Compound	Space group	Case	Functional	Remark	Result
monoclinic GeMg₂Pb₃Sn₂Te₈	C2/m	-	PET-MAD-S 1.6 (machine-learned potential)	without LO-TO splitting	highest Γ-point phonon frequency 166 cm⁻¹
tetragonal Co₂Fe₉Pt	P4/mmm	-	EAM (force field)	-	G_VRH 81.83 GPa; Hill-averaged Young's modulus 215.8 GPa; elastic stiffness coefficient c11 347.0 GPa; elastic stiffness coefficient c12 86.28 GPa; elastic stiffness coefficient c13 169.0 GPa; elastic stiffness coefficient c33 242.8 GPa
Ir2Sn2SeS	Pc	+2.4% biaxial strain in the (010) plane, other dimensions held	hybrid DFT (HSE06)	-	calculated lowest direct bandgap 1.238 eV; strain energy E_s 22.17 meV atom⁻¹; half-trace of the in-plane stress tensor (compression negative) 7.233 GPa
trigonal AgCl₆CoNa₂	P3̄m1	-	DFT (PBEsol)	-	direction-averaged hole mass m_h (harmonic mean) 2.489 m_0
monoclinic Ga₂Li₂S₃Te	C2	-	DFT (PBEsol)	-	incompressibility 41 GPa
hexagonal Cu₅Hg	P6̄2m	-	BEEF-vdW	-	heat of formation 0.14 eV atom⁻¹
orthorhombic Ru₃Si₃Ti₂W	Amm2	-	PET-OMat-S (machine-learned potential)	-	average volume per atom 14.3 Å^3/atom
rhombohedral AuGa₄Sb	R3̄m	-	optB88-vdW	-	DOS near E_F (about ±0.2 eV) 0.406 states/eV per atom
tetragonal Ba₄O₁₀Ti₃	I4/mmm	on the lattice of Ba4Ge3O10	MGGAC	-	calculated lowest direct bandgap 2.621 eV
orthorhombic BPt₂	Pnnm	-	DFT (r2SCAN)	-	cell length b 5.631 Å; c lattice constant 3.286 Å; mass per unit volume 16.91 g cm⁻³; average distance from each atom to its closest neighbor 2.158 Å; minimum first-shell distance around Pt 2.158 Å; longest Pt–neighbour distance in the first coordination sphere 2.176 Å
orthorhombic HIMnO	Pmc2₁	-	DSH	-	net magnetic moment μ 0.00 μ_B/atom
hexagonal GaSiV₂	P6₃/mmc	-	MS-PBEl	-	DOS near E_F (about ±0.2 eV) 0.841 states/eV per atom
K2MgCoH6	P-3m1	at 7.5 GPa	r²SCAN+rVV10	-	DOS near E_F (about ±0.2 eV) 0.286 states/eV per atom
cubic NNbZr₃	Pm3̄m	-	revTPSS	-	DOS near E_F (about ±0.2 eV) 0.590 states/eV per atom
trigonal MgPb₅Se₃Te₃	P3m1	-	DFT (r2SCAN)	-	heat of formation -0.67 eV atom⁻¹
monoclinic potassium tetratitanate	C2/m	-2.4% uniaxial strain along [010]	DFT (r2SCAN)	doubtful	direction-averaged hole mass m_h (harmonic mean) 5.909 m_0
RuCo3Ag	R3m	at 8 GPa	DFT (r2SCAN)	-	net magnetic moment μ 1.29 μ_B/atom
Sr3Ga2Cu2O5Se2	I4/mmm	+0.5% uniaxial strain along [100]	BEEF-vdW	-	calculated bandgap 0.00 eV
monoclinic Ge₅Nb₂SiV	C2	-	PET-MAD-S 1.6 (machine-learned potential)	without LO-TO splitting	highest Γ-point phonon frequency 357 cm⁻¹
WNi5PtCu5	Cm	-	EAM (force field)	doubtful: it relaxed to a cell whose proportions differ from the given one's by over 8%	average volume per atom 11.7 Å^3/atom
tetragonal Au₃Nb₅	P4/mmm	-	hybrid DFT (HSE06)	-	wavenumber of the lowest-lying optical phonon at the Brillouin zone centre (negative if imaginary) 39.96 cm⁻¹
monoclinic AsPPo₃	P2/c	+2.25% biaxial strain in the (100) plane	rev-vdW-DF2	-	average volume per atom 30.1 Å^3/atom
TiRu2Ga	Fm-3m	on the lattice of TiCo2Ga	hybrid DFT (HSE06)	-	calculated bandgap 0.00 eV
monoclinic Al₆CoNiPt₂	Pm	+4.5% biaxial strain in the (001) plane, other dimensions held	PET-OMat-S (machine-learned potential)	-	strain energy E_s 55.58 meV atom⁻¹; half-trace of the in-plane stress tensor (compression negative) 11.85 GPa
cubic Ag₃PSe₄	P4̄3m	-	DFT (PBEsol)	without LO-TO splitting	highest Γ-point phonon frequency 347 cm⁻¹
trigonal P₂Pb₂Ra	P3̄m1	-	r²SCAN+rVV10	doubtful: it includes the strain energy of another functional's geometry	heat of formation -0.40 eV atom⁻¹
cubic BiCs₂I₆In	Fm3̄m	+3% biaxial strain in the (111) plane	GW (G0W0 from r²SCAN)	-	calculated lowest direct bandgap 1.446 eV
Mn4NiAl5	P4/mmm	-	DFT (r2SCAN)	-	unit cell dimension a 2.737 Å; c lattice constant 17.46 Å; mass per unit volume 5.248 g cm⁻³; average distance from each atom to its closest neighbor 2.589 Å
monoclinic SnTaTe₆Zr	Cm	-	r²SCAN+rVV10	-	mass per unit volume 6.979 g cm⁻³; average distance from each atom to its closest neighbor 2.840 Å; unit cell dimension a 21.44 Å; cell length b 3.873 Å; c lattice constant 6.631 Å; ∠(a, c) of the conventional cell 91.77 degrees
monoclinic C₄H₃N₃	Pc	+1.5% uniaxial strain along [001]	HSE06+D3	doubtful	direction-averaged hole mass m_h (harmonic mean) 6.335 m_0
rhombohedral AsGa₂In₂Sb₃	R3m	-	PET-OMAD-S (machine-learned potential)	-	elastic stiffness coefficient c44 20.05 GPa; Poisson's ratio (Hill) 0.288; estimated Vickers hardness (empirical correlation) 3.375 GPa; longitudinal sound velocity v_l (polycrystalline) 3.667 km/s; transverse wave speed c_T in a polycrystalline solid 2.001 km/s; Θ_D (elastic) 213.6 K
orthorhombic Sb₂SiZn	Pna2₁	-	PET-OMAD-S (machine-learned potential)	-	heat of formation 0.05 eV atom⁻¹